First-principles data

monoclinic Ni1 Sc3 Zn2 (space group C2/m, no. 12), iron incorporated on the nickel sublattice, 1/4 substitution by r2SCAN+rVV10 → density of states within about 0.4 eV of the Fermi energy 0.649 states/eV per atom
tetragonal C2 Mo1 Si1 (space group P-4m2, no. 115), chromium incorporated on the molybdenum sublattice, 25% Cr doping by LDA → density of states within about 0.4 eV of the Fermi energy 0.595 states/eV per atom, electron spin polarization in an energy window around EF -0.33 %, total spin magnetic moment of the cell 2.444 μ_B, maximum local spin moment 1.833 μ_B
tetragonal Au1 Ca2 Pt4 Sn3 (space group P-4m2, no. 115), neutral missing platinum atom (site 1 of 3), supercell of 30 atoms by r²SCAN → density of states within about 0.4 eV of the Fermi energy 0.436 states/eV per atom
BaLa3Ag4 (space group P4/mmm), In substituting for Ag, 1 in 16 by GGA-PBEsol → density of states within about 0.4 eV of the Fermi energy 0.972 states/eV per atom
tetragonal ordered Mn2FeGe0.5Si0.5 (space group P-4m2, no. 115) by GGA-PBEsol (remark: doubtful) → density of states within about 0.4 eV of the Fermi energy 0.646 states/eV per atom, electron spin polarization in an energy window around EF 60.60 %, maximum local spin moment 2.359 μ_B
Sr2AuAg3Al4 (space group C222), Sn substituting for Al (site 2 of 3), 1 in 12 by HISS → density of states within about 0.4 eV of the Fermi energy 0.350 states/eV per atom
D019 MoCo3 (space group P63/mmc, no. 194), zirconium incorporated on the cobalt sublattice, 1/18 substitution by GGA-PBEsol → density of states within about 0.4 eV of the Fermi energy 1.075 states/eV per atom, electron spin polarization in an energy window around EF -0.03 %, maximum local spin moment 0.121 μ_B
YNiB4 (space group I4/mmm), Al substituting for B (3-fold site), 1 in 16 by r2SCAN+rVV10 → density of states within about 0.4 eV of the Fermi energy 0.254 states/eV per atom
G-phase Ti6Ni7Al16, silicon incorporated on the aluminum sublattice (12-fold site), 1/16 substitution by BEEF-vdW → density of states within about 0.4 eV of the Fermi energy 0.444 states/eV per atom
cubic In2 O1 Sc6 (space group Fm-3m, no. 225) by vdW-DF3-opt1 → density of states within about 0.4 eV of the Fermi energy 1.054 states/eV per atom
orthorhombic Ru1 Si1 Ti1 (space group Pnma, no. 62), arsenic incorporated on the silicon sublattice, 1/8 substitution by mBEEF → density of states within about 0.4 eV of the Fermi energy 0.474 states/eV per atom
tetragonal Cu9 Pd2 Rh1 (space group P4/mmm, no. 123), zinc incorporated on the palladium sublattice, 1/8 substitution by SG4 → density of states within about 0.4 eV of the Fermi energy 0.582 states/eV per atom
rhombohedral Ag3 Bi3 Ga1 S8 (space group R-3m, no. 166), neutral silver self-interstitial, supercell of 30 atoms by LDA → density of states within about 0.4 eV of the Fermi energy 0.219 states/eV per atom
tetragonal Ga6 Sr1 (space group P4/mmm, no. 123), neutral boron in an interstitial position, supercell of 28 atoms by vdW-DF2 → density of states within about 0.4 eV of the Fermi energy 0.336 states/eV per atom
Cs2UBr6 (space group Fm-3m) by r²SCAN (remark: doubtful) → density of states within about 0.4 eV of the Fermi energy 0.602 states/eV per atom, electron spin polarization in an energy window around EF 100 %
cubic Hf2 Rh1 Ru1 (space group Fm-3m, no. 225), neutral hydrogen in an interstitial position, supercell of 32 atoms by GGA-PBEsol → density of states within about 0.4 eV of the Fermi energy 0.707 states/eV per atom
orthorhombic Ga2 In5 Sb7 (space group F222, no. 22), cadmium incorporated on the indium sublattice (site 2 of 3), 20% Cd doping by GGA-PBEsol → density of states within about 0.4 eV of the Fermi energy 0.412 states/eV per atom
SnMoTe4 (space group P-6m2), neutral Te vacancy (next to 3 Mo), 24-atom cell by r²SCAN → density of states within about 0.4 eV of the Fermi energy 0.524 states/eV per atom
tetragonal As1 Au1 Zr4 (space group P4/mcc, no. 124) by r²SCAN → density of states within about 0.4 eV of the Fermi energy 0.735 states/eV per atom
IrCo4 (space group I4/mmm), neutral H interstitial, 25-atom cell by r²SCAN → density of states within about 0.4 eV of the Fermi energy 0.963 states/eV per atom, electron spin polarization in an energy window around EF -51.91 %, total spin magnetic moment of the cell 39.2 μ_B, maximum local spin moment 1.916 μ_B
rhombohedral platinum sesquisulfide (space group R-3m, no. 166), rhodium incorporated on the platinum sublattice (3-fold site), 1/12 substitution by LDA → density of states within about 0.4 eV of the Fermi energy 0.259 states/eV per atom
monoclinic C3 Hf4 N2 Ta1 (space group Cm, no. 8) by r²SCAN → density of states within about 0.4 eV of the Fermi energy 0.234 states/eV per atom
SnSi7C2 (space group Cm) by GGA-PBEsol → density of states within about 0.4 eV of the Fermi energy 0.089 states/eV per atom
tetragonal As2 Mg1 Pd7 Te2 (space group I4/mmm, no. 139), chlorine incorporated on the tellurium sublattice, 1/4 substitution by r²SCAN → density of states within about 0.4 eV of the Fermi energy 0.426 states/eV per atom